bare a-InGaZnO4 surface, surface Zn atom (bonded to 3 O, and to O of the adsorbate; 1.6 Å below the adsorbate-free surface's top heavy atom) beside reacted acetic acid (split into C2H3O2 (on In and Zn) and H (on O)), surface coverage 0.86 nm⁻² by r2SCAN+rVV10 (remark: one small patch, and a learned potential made the glass; other products may be lower) -> minimum Zn–O bond length 1.93 Å, longest Zn–O bond 2.03 Å, d(Zn–O_ads) 2.05 Å